DFT results

one-shot HSE06 on r²SCAN+rVV10 orbitals and geometries gives a free-standing (011) film of 8 cation layers cut from polar orthorhombic (Pca21) HfO2 (polar axis c, 1×2 cell, with 3 × (F⁻ added on the positive face and O replaced by F on the negative face) per 74 Å² cell) (remark: not checked against measurements; the bare film is only metastable; it may have no barrier to the lower form; only metastable) an ionisation energy change ΔIE from the bare film (bulk band-edge reference, two-face average) of 0.98 eV.

one-shot HSE06 on r²SCAN+rVV10 orbitals and geometries gives a Pca2_1 ZrO2 (011) slab in vacuum (8 cation layers) (polar axis [001], replacements of 3 O by 2 N, 1 per side per 38 Å² cell) (remark: not checked against measurements; the bare film is only metastable) an ionisation energy change ΔIE from the bare film (bulk band-edge reference, two-face average) of 0.46 eV.

HSE06 on r²SCAN+rVV10 geometries predicts that a free-standing 4-cation-layer (10-10) slab of hexagonal P-3m1 La2O3 (2 HF adsorbed per side per 48 Å², (2×1) surface unit cell, indices of the 3.9 × 3.9 × 6.1 Å bulk cell) (remark: not checked against measurements; the bare film is only metastable; sensitive to the arrangement of H) has an ionisation energy change ΔIE from the bare film (bulk band-edge reference, two-face average) of 0.45 eV.

r²SCAN+rVV10 gives a free-standing (001) film of 6 cation layers cut from θ (C2/m) Al2O3 (indexed on a 11.8 × 2.9 × 5.6 Å cell, 2×1 cell, with 1 H2O taken up on each face per 34 Å² cell) (remark: not checked against measurements; sensitive to the arrangement of H) an ionisation energy change ΔIE from the bare film (bulk band-edge reference, two-face average) of -3.13 eV.

one-shot HSE06 on r²SCAN+rVV10 orbitals and geometries gives a freestanding rutile-type GeO2 (P42/mnm) nanosheet with (100) faces and a thickness of 6 cation layers (2×2 in-plane cell, uptake of 3 H2O per face per 51 Å²) (remark: not checked against measurements; sensitive to the arrangement of H) an ionisation energy change ΔIE from the bare film (bulk band-edge reference, two-face average) of -1.87 eV.